At the HSE06 level, MgHg3S3Se in R3m shows a calculated band gap of 0.49 eV.
According to r2SCAN, a Sn-on-Sb substitution (next to 4 Al) in ordered In0.4Al0.6As0.6Sb0.4 in Imm2 (substitution level 1/10) has a substitution energy of 1.54 eV.